Cmcm ZrSi2(010) on Pnnm FeP2(101) / r2SCAN+rVV10 (remark: this method failed a lab check: work of separation) / W_sep 3.76 J m-2
CaWO4(001) grown on TaON(100) / r2SCAN+rVV10 / W_sep 1.74 J m-2 / d_min (film–substrate) 2.19 Å / dipole potential step across the interface -1.42 eV